In₂S₂Te (I4₁md) was studied in r2SCAN meta-GGA, where its E_form equals -0.7 eV/atom.
Cs₃TlF₄ (cesium thallium fluoride) (R3m) was studied in GGA-PBEsol, where its E_form equals -2.4 eV/atom.
Within MACE-MPA-0 (machine-learned potential), CrS (P63/mmc) (remark: not the ground state) is found to have an E_form of -0.5 eV/atom. Experimentally, CrS (phase not stated) has a formation enthalpy of -155.7 kJ/mol (298 K).
Within GGA-PBEsol, PdCu₂Sn₄ intermetallic (R3̄m) is found to have an E_form of -0.2 eV/atom.
CdHgZn6S8 (P3m1) was studied in DFT-LDA (remark: doubtful: it includes the strain energy of another functional's geometry), where its E_form equals -0.8 eV/atom.
Within SCAN, Mg3ZnTe4 (Cm) (remark: doubtful: it includes the strain energy of another functional's geometry) is found to have an E_form of -0.8 eV/atom.
Within PET-MAD-S 1.6 (machine-learned potential), ordered In₀.₇₅Al₀.₂₅P₀.₂₅As₀.₇₅ (P3m1) is found to have an E_form of -0.4 eV/atom.
CaZrCu₂ intermetallic (P4/mmm) was studied in GGA-PBEsol, where its E_form equals -0.1 eV/atom.